tetragonal tin zinc oxide SnZnO2 [P4mm]; PBE+D3(BJ); volume: 16.8 Å³/atom